compound	system	functional	remark	result
bare α-Al2O3(0001)	surface Al atom (bonded to 3 O, and to N of the adsorbate; 0.5 Å above the adsorbate-free surface's top heavy atom) beside the adsorbed product of the step SiMe3(NMe2) → SiMe3* + NMe2*, coverage 0.73 per nm²	HSE06 ΔSCF on r2SCAN+rVV10 geometries	its lab check passed, but had no case like this; the product may have lower forms	E_B(Al 2p3/2) − E_B(substrate Al 2p3/2) -1.55 eV
bare NiAl(110)	surface Al atom (bonded to 6 Ni and 4 Al, and to Cl of the adsorbate; level with the adsorbate-free surface's top heavy atom) beside adsorbed atomic Cl, coverage 1.08 per nm²	RPBE ΔSCF on r2SCAN+rVV10 geometries	its lab check passed, but had no case like this	E_B(Al 2p3/2) − E_B(substrate Al 2p3/2) 0.43 eV
pristine RuAl(110)	surface Al atom (bonded to 6 Ru and 3 Al, and to O of the adsorbate; level with the adsorbate-free surface's top heavy atom) beside reacted HCOOH (split into CHO2 (on Al and Ru) and H (on Ru)), coverage 1.00 per nm²	PBEsol ΔSCF on r2SCAN+rVV10 geometries	its lab check passed, but had no case like this; other products may be lower	E_B(Al 2p3/2) − E_B(substrate Al 2p3/2) 0.69 eV
AlN(10-10) with one NH2 on each surface Al atom and one H on each surface N atom	Al atom (in CH5AlN; bonded to N and C, and to 2 N of the surface) of the adsorbed product of the step N-AlMe2* + NH3 → N-AlMe(NH2)* + CH4 (earlier: AlMe3 monomer binds at N-H and loses Me as CH4), coverage 1.08 per nm²	r2SCAN ΔSCF on r2SCAN+rVV10 geometries	not checked against measurements; the product may have lower forms	binding-energy shift ΔE_B of the Al 2p3/2 level relative to Al with 3 C neighbors in gaseous Me3Al -2.00 eV; initial-state part of the Al 2p3/2 shift (relative to Al bonded to 3 C in gaseous AlMe3) -0.58 eV; final-state (screening) part of the Al 2p3/2 shift (relative to Al bonded to 3 C in gaseous AlMe3) -1.42 eV
SiO2(101) (α-cristobalite, single SiOH: 4.9 nm⁻²)	Al atom (bonded to Cl, and to O of the surface) of intact adsorbed AlCl, coverage 0.61 per nm²	r2SCAN ΔSCF on r2SCAN+rVV10 geometries	not checked against measurements; at best metastable, as a reacted form is lower	core-level Al 2p3/2 binding-energy shift (relative to Al bonded to Cl in gaseous aluminium monochloride) -1.94 eV; initial-state part of the Al 2p3/2 shift (relative to Al bonded to Cl in gaseous aluminium monochloride) -0.65 eV; final-state (screening) part of the Al 2p3/2 shift (relative to Al bonded to Cl in gaseous aluminium monochloride) -1.29 eV